Calculations on Sc<sub>3</sub>InB<sub>4</sub> [#47] with r2SCAN yield a formation energy from the elements of -0.75 eV atom⁻¹.
Calculations on Li<sub>2</sub>SnSTe<sub>2</sub> [#156] with PBEsol yield a formation energy from the elements of -0.58 eV atom⁻¹.
Calculations on Pb<sub>4</sub>SnS<sub>5</sub> [#139] with r2SCAN yield a formation energy from the elements of -0.63 eV atom⁻¹.
With PET-MAD-S 1.6 (machine-learned potential), we obtain for ordered Hg<sub>0.125</sub>Zn<sub>0.875</sub>Se [#156] a formation energy from the elements of -0.78 eV atom⁻¹.
Calculations on ordered Ba<sub>0.5</sub>Ca<sub>0.5</sub>AgAs<sub>0.25</sub>P<sub>0.75</sub> [#8] with GAM (remark: doubtful: it includes the strain energy of another functional's geometry) yield a formation energy from the elements of -0.35 eV atom⁻¹.
With PBEsol, we obtain for Zr<sub>3</sub>Ge<sub>3</sub>Ta<sub>2</sub>C<sub>2</sub> [#69] a formation energy from the elements of 0.33 eV atom⁻¹.
Calculations on MgScCuTe<sub>3</sub> [#11] with r2SCAN yield a formation energy from the elements of -0.89 eV atom⁻¹.
Calculations on Al2Si [P4/nmm] with LAK yield a formation energy from the elements of 0.27 eV atom⁻¹.
Calculations on CdGa<sub>2</sub>SnAs<sub>4</sub> [#121] with r2SCAN yield a formation energy from the elements of -0.31 eV atom⁻¹.
Calculations on Fe<sub>3</sub>Al<sub>2</sub>Ge [#164] with LDA (remark: doubtful: it includes the strain energy of another functional's geometry) yield a formation energy from the elements of -0.30 eV atom⁻¹.
Calculations on TaAu<sub>5</sub> [#65] with SG4 yield a formation energy from the elements of 0.04 eV atom⁻¹.
With r2SCAN+SOC, we obtain for TaMo [#74] a formation energy from the elements of -0.20 eV atom⁻¹.
With HSE06, we obtain for SnB<sub>2</sub>O<sub>3</sub>Cl<sub>2</sub> [#157] (remark: doubtful: it includes the strain energy of another functional's geometry) a formation energy from the elements of -1.59 eV atom⁻¹.
With PBEsol, we obtain for CuIn<sub>2</sub> [#166] a formation energy from the elements of 0.16 eV atom⁻¹.
Calculations on CdInAsS [#160] with LDA (remark: doubtful: it includes the strain energy of another functional's geometry) yield a formation energy from the elements of -0.42 eV atom⁻¹.
Calculations on Ge<sub>3</sub>S<sub>5</sub>Se [#8] with HSE06 (remark: doubtful: it includes the strain energy of another functional's geometry) yield a formation energy from the elements of -0.21 eV atom⁻¹.